As measured, unstrained CoFe (phase not stated) has a density of 8031 kg/m³. Within DFT (PBEsol), CoFe (Cmmm, No. 65) (+0.5% strain applied along the [001] axis) is found to have a lattice constant a of 2.768 Å, a lattice constant b of 3.977 Å, a lattice constant c of 3.958 Å, a density of 8.746 g/cm³, a mean distance to the nearest neighbour of 2.415 Å and a shortest distance from Fe to its first shell of neighbours of 2.415 Å. NaFe4Sb12 skutterudite was studied in DFT (PBE), where its net magnetic moment equals 0.18 μB per atom. Within DFT (PBE), ordered W0.5Mo0.5Al5 (P312, No. 149) (at p = 16 GPa) is found to have a volume of 13.9 Å³ per atom. Within DFT (LDA), a nanosheet of GeSe is found to have a computed smallest direct gap of 1.097 eV.